Calculated properties

monoclinic ZrO2, Ge–Ta complex (Ge(Zr)–Ta(Zr)), charge 0, spin 1/2, about C1 symmetry, nucleus: Zr with 7 O at 2.05 to 2.28 Å, 3.65 Å from the atom with the most spin
functional: DD-PBE0 on HSE06 geometries
remark: hardly checked against measurements for such a metal; this charge is never the stable one; the isotropic part lacks core polarization
axial ⁹¹Zr hyperfine coupling b (A∥ = a + 2b): -1.45 MHz